DFT results

optB88-vdW//rev-vdW-DF2 predicts that NHN* on Pt(111) (remark: the same calculation in rev-vdW-DF2 missed its lab check) has a formation energy w.r.t. NH3(g) + H2(g) of 1.85 eV.
rev-vdW-DF2 predicts that the reaction Co(Me-amd)2* → Co(Me-amd)* + Me-amd* on Si-terminated CoSi2(111) (Me-amd: N,N'-dimethylacetamidinate) (remark: this method missed its lab check; no saddle, as the path falls straight to the products) has an activation energy along the proposed path, from the adsorbed reactant of 0.06 eV and a peak energy of the proposed reaction pathway with respect to the gaseous reactant of -4.04 eV.
ωB97M-V/SMD//B3LYP-D4 with no outer waters predicts that aqueous [Co(CH2N5)(OH)(H2O)3] (trigonal bipyramidal, quartet, ligand bound by 1 ring N; ligand, in any protonation state: 5-aminotetrazolate) has a ligand ring N–Co Wiberg bond order of 0.25, a cobalt–hydroxo Wiberg bond order (WBO) of 0.40, a WBI_min(Co–OH2) of 0.11 and a largest Co–O(water) Wiberg bond index of 0.17.
PBE0-D3(BJ) gives the gas-phase reaction AuMe(OH2) → AuMe + H2O an initial-state Au-O bond length for the ligand that is lost of 2.228 Å, a total Wiberg-Mayer bond order to the dissociating ligand of 0.17, a relaxed force constant of the bond that breaks of 84 N/m, a Bader fragment charge of the leaving ligand before dissociation of 0.09 e and a vertical electronic dissociation energy (unrelaxed fragments) of 73 kJ/mol.
r2SCAN+rVV10 predicts that the reaction O-H* + Si(OH)(OtBu)3 → O-Si(OtBu)3* + H2O (Si(OH)(OtBu)3 = tris(tert-butoxy)(hydroxy)silane) on model SiOCH: methylated a-SiO2, 2.8 Si-CH3 nm⁻², 1.4 OH nm⁻² (A = 1.45 nm² per cell) (remark: this method missed its lab check on barriers; one patch of a glass that a learned potential made; the slab may have a lower form) has an activation energy from the adsorbed state of 1.66 eV and a transition-state energy relative to the separated reactants of 0.58 eV.
ωB97X-D3(BJ) gives the saddle point for the gas-phase SiH2I2 + AlCl3 → SiHClI2 + AlHCl2 ligand-exchange reaction (on the singlet surface) a distance between the Si and H atoms of the bond being broken of 1.91 Å, a MBO(Si–H) for the breaking bond of 0.29, a distance between the Al and Cl atoms of the bond being broken of 2.30 Å, a MBO(Al–Cl) for the breaking bond of 0.59, a d(Si–Cl) of the forming bond of 2.19 Å and a Si–Cl Mayer bond order (forming bond) of 0.81.
DD-PBE0 predicts that self-trapped holes (peroxide, charge state +2) in amorphous Ga-Zn-O (Ga:Zn = 1:2) (within a few Å of an O site at EV, initially d(O–Ga) = 1.82 Å and d(O–Zn) = 1.90, 1.92 Å, EF = EC, vs. pristine film) (remark: a learned potential made the glass; not checked against measurements, and a related check on crystals missed; one site in one model) has a formation energy in charge state +2 of 4.87 eV.
r2SCAN with semicore states gives an O atom (bonded to 1 In and 3 Zn at 1.89 to 2.15 Å) in amorphous In-Zn oxide (In:Zn = 1:3) (defect-free, quenched sample 4) (remark: such values missed their lab check; a learned potential made the glass) a ¹⁷O NMR quadrupolar coupling parameter C_Q of -1.65 MHz.
rev-vdW-DF2 predicts that SiCl3N(CH3)2* → SiCl2N(CH3)2* + Cl* on the Si-terminated tetragonal MoSi2(112) surface (remark: the saddle is mainly another motion than the bond's breaking) has a length of the breaking Si-Cl bond in the transition state of 2.20 Å, a modulus of the imaginary harmonic frequency of the transition structure on a rigid slab of 36 cm⁻¹, a net Bader charge of the adsorbate at the transition state of -0.70 e and a zero-point energy correction to the forward activation energy of -0.03 eV.
RPBE on r2SCAN geometries gives B interstitial at the (10-11) coherent twin boundary in hexagonal Ru (P6_3/mmc) (remark: not checked against measurements) an E_seg at the most favorable fault site, negative for attraction to the fault of -0.431 eV.
ωB97M-V//ωB97X-D3(BJ) predicts that the gas-phase dissociation ReO3(OMe)⁻ → ReO3 + OCH3⁻ (remark: not checked against measurements) has a ΔE_diss(0 K) of 4.16 eV.
harmonic transition-state theory on rev-vdW-DF2 predicts that the surface reaction cyclo[C(CH2CH3)(SiI2)CHCHCHCH]* → cyclo[C(CH2CH3)(SiI)CHCHCHCH]* + I* on a CsCl-type RuSi(110) surface terminated by both Ru and Si (remark: this method missed its lab check on barriers) has a decadic logarithm of the forward rate coefficient in s⁻¹ at 200 °C of 9.2, a decadic logarithm of the forward rate coefficient in s⁻¹ at 300 °C of 9.5, a decadic logarithm of the forward rate coefficient in s⁻¹ at 400 °C of 9.7 and a log10 of the site-normalized backward rate constant in s⁻¹ at unit coverages, 300 °C of 8.2.
TASK on r2SCAN geometries gives GaAs:Si (F-43m, N_Si = 6.9×10²⁰ cm⁻³, 3.12% of Ga sites) (periodic neutral impurities, r2SCAN lattice of the undoped host, spin-orbit coupling neglected) (remark: not checked against measurements) an energy of the L valley above the CBM (undoped) of 0.337 eV and a doping-induced shift of the L valley relative to the conduction band edge of 0.014 eV.
PBE0-D3(BJ) gives the gas-phase reaction SiCl2(CH3)2 → SiCl2(CH2)(CH3) + H (remark: not checked against measurements) a reaction enthalpy at 298 K of 415.8 kJ/mol and a ΔS_reaction (T = 298 K, P = 1 bar) of 137 J/(mol K).
B2GP-PLYP-D3(BJ)//ωB97X-D3(BJ) predicts that the gas-phase dissociation GeHF3 → GeF3 + H (remark: not checked against measurements) has a BDE at 0 K of 3.58 eV.
r2SCAN meta-GGA gives the nearest metal to an H on metal at interstitial H (charge -1) in amorphous indium gallium zinc oxide with an atomic ratio of In:Ga:Zn = 1:3:2 (remark: such values missed their lab check, which had only other elements; a learned potential made the glass; some sites include a lasting rearrangement of the glass; most sites probably have a lower form) a mean absolute ¹¹⁵In NQCC (C_Q) for 4 sites occupied by In of 257 MHz, a smallest ¹¹⁵In NMR quadrupolar coupling magnitude C_Q among 4 sites where the atom in question is indium of 79 MHz, a magnitude of the ¹¹⁵In NQCC C_Q, highest of 4 In-occupied sites of 380 MHz and a ¹¹⁵In C_Q magnitude std. dev. (1σ, 4 In sites) of 130 MHz.
PBE0-D3(BJ)//ωB97X-D3(BJ) predicts that the gas-phase dissociation Hf(OMe)3(SMe) → Hf(OMe)2(SMe) + OCH3 (remark: not checked against measurements) has a BDE at 0 K of 4.98 eV.
RPBE//r2SCAN+rVV10 gives the reaction GeH4(g) + H* → GeH3* + H2(g) (exchange with a surface group; the molecule's Ge atom gives one of its own H atoms to the leaving group, and takes the surface's) at a surface Si atom on H-terminated Si(001)-(2×1) (A = 2.36 nm² per surface cell) (remark: not checked against measurements) an activation barrier relative to the adsorbed state of 1.99 eV, a transition-state energy relative to the separated reactants of 2.17 eV, a reverse activation barrier measured from the adsorbed final state of 2.26 eV and an overall activation energy, largest rise from any state to a later one, with desorption included of 2.17 eV.
PBEsol + Boltzmann transport with a constant mean free path gives orthorhombic AuCaIn2 (Cmcm) (r2SCAN-relaxed structure, a < c < b) (remark: the same calculation in r2SCAN missed its lab check) a 295 K Hall concentration (unsigned, from the mean Hall coefficient) of 4.70 ×10²² cm⁻³ and a Hall mobility per nm of mean free path at 295 K of 0.678 cm2/V·s.
optB88-vdW//rev-vdW-DF2 predicts that CH3CN/CoAl(110) with mixed Al/Co termination (remark: the same calculation in rev-vdW-DF2 missed its lab check on binding energies) has a free energy of adsorption with harmonic vibrational contributions at 200 °C and 10 Pa of -0.78 eV, a free energy of adsorption with harmonic vibrational contributions at 300 °C and 10 Pa of -0.51 eV and a free energy of adsorption with harmonic vibrational contributions at 400 °C and 10 Pa of -0.25 eV.
r2SCAN meta-GGA gives interstitial N at the coincidence interface of Al-terminated θ-CuAl2(001) with TiN(001) (most stable interstitial site, one solute atom per 0.72 nm², matched at 1:4 surface cells, rotated by 0°, TiN strained by 0.3% and 0.3%) (remark: not checked against measurements; an idealized interface, with no sites tried inside the TiN) a ΔE for moving the solute from an interstitial site in bulk CuAl2 to the segregation site (negative = downhill) of 0.03 eV.
r2SCAN+rVV10 predicts that an isolated Mo adatom on Cu(111) with 25% Ga in the top layer (remark: the added element's arrangement is assumed) has a d_min(adatom–Cu) at the saddle point of the lowest-energy hopping path of 2.47 Å, a height h at the TS of the most favorable hop, above the top atom of the clean surface of 1.92 Å, a Bader charge at the transition state for the most favourable hop of 0.39 e and an absolute value of the Hirshfeld-projected spin moment on the adatom, easiest-hop TS of 4.10 Bohr magnetons.
HSE06-D3(BJ)//r2SCAN+rVV10 predicts that the reaction AlMe3 → AlMe2* + Me* (AlMe3 = trimethylaluminium) at a full inhibitor layer of bis(dimethylamino)dimethylsilane (bound by SiMe2(NMe2)2 + H* → SiC4H12N* + C2H7N; 1.8 per nm²) on amorphous Al2O3 with 7.2 OH per 100 Å² of surface (A = 1.11 nm² per cell) (remark: not checked against measurements; from a constrained structure, not a true saddle; one patch of a glass that a learned potential made; the slab has a lower form; the true top may be higher) has a transition-state energy relative to the separated reactants of -0.29 eV, an activation energy from the adsorbed state of 1.40 eV and a shift of the transition-state energy by the inhibitor, inhibited less uninhibited surface, each at its best site of 1.04 eV.
a collision-limit estimate on ωB97M(2)//PBE0-D3(BJ) gives the gas-phase reaction Cu(acac)(PEt3) → Cu(acac) + PEt3 (acac: acetylacetonato) (remark: not checked against measurements) a log10 of an upper bound on the high-pressure rate constant in s⁻¹ at 200 °C of -3.6, a log10 of an upper bound on the high-pressure rate constant in s⁻¹ at 300 °C of 0.3 and a log10 of an upper bound on the high-pressure rate constant in s⁻¹ at 400 °C of 3.0.
rev-vdW-DF2 predicts that the reaction Rh(cod)(Cp)* → Rh(cod)* + (Cp)* on Rh(111) precovered with 10.2 H per nm² (1.57 nm² cell, cod: 1,5-cyclooctadiene) (remark: the saddle is mainly another motion than the bond's breaking) has a length of the breaking Rh-C bond in the transition state of 2.39 Å, a modulus of the imaginary harmonic frequency of the transition structure on a rigid slab of 77 cm⁻¹, a net Bader charge of the adsorbate at the transition state of 0.19 e and a zero-point energy correction to the forward activation energy of -0.03 eV.
r2SCAN meta-GGA gives an O atom (bonded to 2 In and 1 Zn; 3.92 Å from the defect) at interstitial H (charge -1; as a hydroxyl; nearest metals Ga at 2.3 Å, In at 2.6 Å, Zn at 3.0 Å, Ga at 3.1 Å and In at 3.1 Å) in underdense amorphous InGaZnO4 of density 4.75 g/cm³ (remark: such values missed their lab check; a learned potential made the glass; metals trap two of the electrons, and in HSE06 such forms are almost never as stable as charge +1) a ¹⁷O NMR quadrupolar coupling parameter C_Q of 4.95 MHz and an EFG asymmetry parameter η of 0.31.
ωB97M-V//ωB97X-D3(BJ) predicts that IrBr⁺ formation from gas-phase IrClBr (e⁻ + IrClBr → IrBr⁺ + Cl + 2e⁻) (remark: not checked against measurements) has a thermodynamic energy threshold E_thr at 0 K of 12.77 eV.
scalar-relativistic r2SCAN gives an isolated pair of neutral Cr and Pd atoms (lowest electronic state found, relative to the separate atoms) (remark: not checked against measurements) an energy relative to the separated atoms at R = 2 Å of -1.112 eV and an energy relative to the separated atoms at R = 2.2 Å of -1.549 eV.
ωB97M-V//ωB97X-D3(BJ) gives the gas-phase dissociative electron attachment e⁻ + InMe3(NMe3) → InMe2(NMe3) + CH3⁻ (remark: not checked against measurements) a thermodynamic energy threshold E_thr at 0 K of 2.84 eV.
ωB97M-V/SMD//B3LYP-D4 gives aqueous B-O scission with HF as the etching species (B(OH)2-OB(OH)2 cluster for B2O3) (associative pathway, 3 additional explicit waters, etchant concentration 1 mol/L) (remark: this method missed its lab check) an electronic part (gas phase) of the Gibbs activation barrier at 25 °C of -8.8 kJ/mol, a continuum solvation contribution to ΔG‡ at 25 °C of 1.7 kJ/mol, a zero-point energy contribution to the Gibbs free energy of activation at 25 °C of 4.3 kJ/mol, a thermal enthalpy term in the activation free energy at 25 °C of -1.3 kJ/mol and an entropic component of the activation free energy (−TΔS, 25 °C) of 53.1 kJ/mol.
transition-state theory on r2SCAN+rVV10 predicts that the reaction Ru(tmm)(CO)3 → RuC7H6O3(NH2)* (in which the surface's Si-N bond parts, with what it took from the surface in brackets; Ru(tmm)(CO)3 = tricarbonyl(trimethylenemethane)ruthenium) on amorphous Si3N4 with 4.3 NH2 and 4.3 NH per nm² (1.16 nm² cell, gas at 10 Pa) (remark: this method missed its lab check on sticking probabilities; its edge-sharing tetrahedra may be unusually reactive; one patch of a glass that a learned potential made; the product can fall back, so it assumes a further step that takes 1 s; the slab has a lower form; with estimated vibrations) has a log10 of the net rate per site in s⁻¹ at 150 °C, for this reaction in the absence of competing ones of -14.7, a log10 of the net rate per site in s⁻¹ at 250 °C, for this reaction in the absence of competing ones of -12.4, a log10 of the net rate per site in s⁻¹ at 350 °C, for this reaction in the absence of competing ones of -11.0 and a log10 of the net rate per site in s⁻¹ at 450 °C, for this reaction in the absence of competing ones of -11.4.
HISS predicts that As on N's site in wurtzite GaN (P63mc) (net spin 1 μB at charge +1 and 0 μB at charge 0) (remark: such values missed their lab check) has a full width at half maximum of the emission band at 0 K for electron capture at charge +1 of 0.43 eV.